Q: What does r²SCAN+rVV10 give for ordered Ga0.5Al1.5O3 (space group #148) (remark: doubtful: it includes the strain energy of another functional's geometry)?
A: The formation enthalpy is -3.0 eV per atom.

Q: What does MACE-MPA-0 (machine-learned potential) give for MgZn2O3 (space group P3m1)?
A: The formation enthalpy is -2.0 eV per atom.

Task: estimate the DFT-PBE result for K2OsCl5Br (space group #107).
Answer: formation enthalpy -1.1 eV per atom

Q: What does DFT-PBEsol give for VCl (space group #225) (remark: not the ground state)?
A: The formation enthalpy is 0.2 eV per atom.

Q: What does PET-OMat-S (machine-learned potential) give for Nb3Cr2N5 (space group #12)?
A: The formation enthalpy is -0.7 eV per atom.

Q: What does DFT (LDA) give for InTe (space group #187) (remark: doubtful: it includes the strain energy of another functional's geometry)?
A: The formation enthalpy is -0.3 eV per atom.
Measurements on InTe (I4/mcm) find a formation enthalpy of -17.2 kcal/mol (298 K).

Task: estimate the PBE+D3(BJ) result for Mo3TaS6Se2 (space group P3m1).
Answer: formation enthalpy -1.0 eV per atom

Task: estimate the DFT-PBEsol result for Ag3Pt (space group #221).
Answer: formation enthalpy 0.0 eV per atom

Task: estimate the DFT-PBE result for ZrIrSi2 (space group #31).
Answer: formation enthalpy -0.7 eV per atom

Q: What does DFT (LDA) give for Zn3SSe2 (space group #44)?
A: The formation enthalpy is -0.8 eV per atom.

Task: estimate the MACE-MPA-0 (machine-learned potential) result for CuIn2Al3O8 (space group #8).
Answer: formation enthalpy -2.3 eV per atom

Task: estimate the DFT (LDA) result for ordered Hf0.25Ti0.75Si (space group #26).
Answer: formation enthalpy -0.9 eV per atom

Task: estimate the DFT-PBE result for ordered AuCl0.8Br0.2 (space group #139) (remark: doubtful: it relaxed to a cell whose proportions differ from the given one's by over 8%).
Answer: formation enthalpy 0.1 eV per atom

Task: estimate the DFT-PBE result for Co2NBr (space group P3m1) (remark: doubtful).
Answer: formation enthalpy 0.2 eV per atom

Q: What does PET-OMAD-S (machine-learned potential) give for Ge2BiSb3S8 (space group R3m) (remark: doubtful: it includes the strain energy of another functional's geometry)?
A: The formation enthalpy is -0.2 eV per atom.

Task: estimate the DFT-PBE result for V3Al3B5 (space group P63/mmc).
Answer: formation enthalpy 0.0 eV per atom